CdMgSe$_{4}$Zn$_{2}$ (Amm2) by PBEsol -> average volume per atom 26.1 Å³ per atom
InN$_{5}$Sc$_{2}$Y$_{2}$ (I4/mmm), -0.5% biaxial strain parallel to (001) by SevenNet-l3i5 (machine-learned potential) -> average volume per atom 13.2 Å³ per atom
InOCl (indium oxychloride), 2D sheet by SevenNet-l3i5 (machine-learned potential) -> lowest zone-center optical phonon frequency (negative if imaginary) 68.70 cm⁻¹
CrO$_{4}$PbV (Pnma) by PBE+U -> maximum spin magnetic moment on a single atom 3.000 μB